Simulation summary

HSE gives KNa2YCl6 (R3) a calculated largest spacing between adjacent energy levels near the Fermi level of 6.810 eV and a calculated energy gap between occupied and unoccupied states of 6.810 eV.